Calculated properties

formula, case, method, remark, result
amorphous oxide with a metal composition of In:Ga:Zn = 3:2:1, "In atom (bonded to 6 O at 2.12 to 2.56 Å), defect-free, quenched sample 1", r2SCAN meta-GGA, "such values missed their lab check, which had only other elements; a learned potential made the glass; the sign means little, as η is near 1", ¹¹⁵In nuclear quadrupole coupling constant (C_Q) 145 MHz; EFG asymmetry parameter η 0.90
Si2N• center near the Si4O5N2/Si(001) interface, "4.6 Å into the amorphous Si4O5N2 from interface 2, total charge 0, reaction: N-H + H′2 → N-H′ + HH′", HSE06 hybrid DFT, one path at one site in one model; not checked against measurements, reverse activation energy 3.13 eV
amorphous SiO2 with 4.1×10¹⁴ OH/cm², "reaction O-[C3H9Si]* + SiH(NMe2)3 → O-SiH(NMe2)2* + [C3H9Si]NMe2 (SiH(NMe2)3 = tris(dimethylamino)silane) at a full inhibitor layer of (dimethylamino)trimethylsilane (bound by SiMe3(NMe2) + H* → SiC3H9* + C2H7N; 2.8 per nm²), less one molecule per cell,, 1.45 nm² cell, gas at 10 Pa", transition-state theory on ωB97M-V//r2SCAN+rVV10, not checked against measurements; one patch of a glass that a learned potential made; the slab has a lower form; with estimated vibrations, base-10 logarithm of the unimolecular rate constant from the adsorbed state in s⁻¹ at 250 °C -10.4
"pair of bare Pt(111) and, as its reference, amorphous SiO2 with 4.1 OH/nm²", "initial uptake of tricarbonyl(trimethylenemethane)ruthenium after the inhibitor acetylacetone (enol) (100 Pa; a full layer wherever it stays), precursor at 10 Pa", transition-state theory on rev-vdW-DF2//r2SCAN+rVV10 (no better than guessing on published processes), "this method missed its lab check on sticking probabilities; first steps on ideal surfaces, not a film's selectivity; one patch of a glass that a learned potential made; the limits are for a further step that takes 1 s or no time; the reference surface relaxed to a lower form; the slab has a lower form; this approach missed its lab check on selectivity; uptake on Pt(111) may be too high", lower limit of log10 r_uptake(Pt(111)) − log10 r_uptake(SiO2) at 250 °C -10.6; lower limit of log10 r_uptake(Pt(111)) − log10 r_uptake(SiO2) at 350 °C -8.9; upper limit of the log10 uptake-rate ratio Pt(111)/SiO2 at 250 °C -8.2; upper limit of the log10 uptake-rate ratio Pt(111)/SiO2 at 350 °C -4.9